An O atom (bonded to 1 In, 1 Ga and 1 Zn; to 1 In, 1 Ga and 2 Zn without the defect; 3.91 Å from the defect) at interstitial H (charge +1; as a hydroxyl; nearest metals Ga at 2.3 Å, Ga at 2.6 Å, In at 2.7 Å, Zn at 3.2 Å and In at 3.2 Å) in non-crystalline In–Ga–Zn oxide with [In]:[Ga]:[Zn] = 4:1:1 was studied in HSE06 on r2SCAN geometries (remark: such values missed their lab check; a learned potential made the glass), where its C_Q(¹⁷O) equals -3.11 MHz.